Computed values

* AuAgSn (P4/nmm): PET-OMAD-S (machine-learned potential) elastic constant C44 18.39 GPa, Poisson's ratio (Hill average) 0.444
* BeZnGe2Sb4 (I-4): SevenNet-l3i5 (machine-learned potential) elastic constant C44 17.28 GPa, Poisson's ratio (Hill average) 0.342, longitudinal speed of sound in a polycrystal 3.250 km/s, transverse speed of sound in a polycrystal 1.592 km/s, elastic Debye temperature 177.4 K
* MgScNiCu (F-43m): DFT-PBEsol elastic constant C44 53.41 GPa, Drude plasma energy (mean over directions) 5.986 eV, resistivity times mean free path, ρλ (mean over directions) 7.969 10⁻¹⁶ Ω m², Poisson's ratio (Hill average) 0.316, longitudinal speed of sound in a polycrystal 5.392 km/s, transverse speed of sound in a polycrystal 2.796 km/s
* Mg3ZrRh4 (P4/mmm): MACE-MPA-0 (machine-learned potential) elastic constant C44 72.42 GPa, Poisson's ratio (Hill average) 0.293, longitudinal speed of sound in a polycrystal 5.313 km/s, transverse speed of sound in a polycrystal 2.876 km/s, elastic Debye temperature 380.9 K